First-principles data

| formula | symmetry | theory | result |
|---|---|---|---|
| CsYHg4 | P6/mmm | r²SCAN | total magnetic moment per atom 0.00 Bohr magnetons per atom |
| RbNa2Nb3O9 | Pmc21 | r2SCAN+rVV10 | static εr 106.1 |
| KSbO₂ | C2/c | r²SCAN | calculated minimum vertical gap between the valence and conduction bands 2.30 eV |
| La3Tl5 | Cmcm | r2SCAN+rVV10 | spin polarization of the current (negative for minority spin) 0.0 %; square root of the Fermi-surface average of v_F² 3.28 10⁵ m/s; lowest plasma frequency ωp along any direction 2.25 eV; ρλ figure of merit 32.3 10⁻¹⁶ Ω m²; resistivity–mean free path product along the most favorable axis 30.5 10⁻¹⁶ Ω m²; product of bulk resistivity and mean free path along the least favourable axis 35.8 10⁻¹⁶ Ω m² |